Cu$_{2}$HgGeTeS$_{3}$ (Cm) by r2SCAN => bulk over shear modulus 2.57, longitudinal sound speed 4.15 km/s, transverse sound speed 2.10 km/s, mean sound speed 2.36 km/s, Debye temperature 251 K, minimum lattice thermal conductivity 0.59 W/(m K)
Ba$_{2}$RhIrSn$_{4}$ (Amm2) by r2SCAN (remark: metallic, and in good metals electrons carry most of the heat) => bulk over shear modulus 2.23, longitudinal sound speed 3.51 km/s, transverse sound speed 1.86 km/s, mean sound speed 2.08 km/s, Debye temperature 206 K, minimum lattice thermal conductivity 0.45 W/(m K)
MnAl$_{2}$Te$_{4}$ (I$\bar{4}$) by r2SCAN+rVV10 => bulk over shear modulus 1.88, longitudinal sound speed 3.48 km/s, transverse sound speed 1.94 km/s, mean sound speed 2.17 km/s, Debye temperature 204 K, minimum lattice thermal conductivity 0.41 W/(m K)
Ho$_{2}$FeGa$_{8}$ (P4/mmm) by r2SCAN (remark: metallic, and in good metals electrons carry most of the heat) => bulk over shear modulus 1.53, longitudinal sound speed 4.34 km/s, transverse sound speed 2.57 km/s, mean sound speed 2.84 km/s, Debye temperature 325 K, minimum lattice thermal conductivity 0.78 W/(m K)
La$_{4}$InGe$_{2}$ (I$\bar{4}$2d) by r2SCAN (remark: metallic, and in good metals electrons carry most of the heat) => bulk over shear modulus 2.80, longitudinal sound speed 3.34 km/s, transverse sound speed 1.64 km/s, mean sound speed 1.84 km/s, Debye temperature 175 K, minimum lattice thermal conductivity 0.37 W/(m K)
MnRuAl2 (P4/mmm) by r2SCAN (remark: metallic, and in good metals electrons carry most of the heat) => bulk over shear modulus 1.40, longitudinal sound speed 6.79 km/s, transverse sound speed 4.11 km/s, mean sound speed 4.54 km/s, Debye temperature 566 K, minimum lattice thermal conductivity 1.5 W/(m K)
tetragonal Pr$_{2}$NiO$_{4}$ (I4/mmm) by r2SCAN+U => bulk over shear modulus 2.01, longitudinal sound speed 6.18 km/s, transverse sound speed 3.38 km/s, mean sound speed 3.77 km/s, Debye temperature 475 K, minimum lattice thermal conductivity 1.3 W/(m K)
Mn$_{2}$TiS$_{6}$ (C2/m) by r2SCAN+rVV10 => bulk over shear modulus 1.78, longitudinal sound speed 4.42 km/s, transverse sound speed 2.50 km/s, mean sound speed 2.78 km/s, Debye temperature 311 K, minimum lattice thermal conductivity 0.74 W/(m K)
RuIrZnSn (F$\bar{4}$3m) by r2SCAN (remark: metallic, and in good metals electrons carry most of the heat) => bulk over shear modulus 2.20, longitudinal sound speed 5.13 km/s, transverse sound speed 2.73 km/s, mean sound speed 3.05 km/s, Debye temperature 368 K, minimum lattice thermal conductivity 0.97 W/(m K)
Sr$_{4}$CaS$_{5}$ (I4/mmm) by r2SCAN+rVV10 => bulk over shear modulus 1.50, longitudinal sound speed 5.51 km/s, transverse sound speed 3.28 km/s, mean sound speed 3.63 km/s, Debye temperature 363 K, minimum lattice thermal conductivity 0.76 W/(m K)
MgTaRhIr (I-4m2) by r2SCAN (remark: metallic, and in good metals electrons carry most of the heat) => bulk over shear modulus 2.22, longitudinal sound speed 5.12 km/s, transverse sound speed 2.72 km/s, mean sound speed 3.04 km/s, Debye temperature 364 K, minimum lattice thermal conductivity 0.95 W/(m K)
Mn$_{2}$Pd$_{4}$GaSn (R$\bar{3}$m) by r2SCAN (remark: metallic, and in good metals electrons carry most of the heat) => bulk over shear modulus 3.59, longitudinal sound speed 4.52 km/s, transverse sound speed 2.04 km/s, mean sound speed 2.30 km/s, Debye temperature 274 K, minimum lattice thermal conductivity 0.77 W/(m K)